Simulation summary

BeZn3Se3Te (R3m) | evGW0@r2SCAN | calculated minimum direct band gap 2.227 eV
LaLuS2 (R3m) | LDA (VWN) (remark: doubtful) | Fermi velocity averaged over the Fermi surface 3.701 10⁵ m/s
Zr3SeS5 (R3) | PET-OMat-S+D3(BJ) (machine-learned potential) | V/N 22 Å³ per atom
Be5STe4 (R3m) | PBEsol (remark: without LO-TO splitting) | maximum zone-center phonon frequency (no LO-TO splitting) 592 1/cm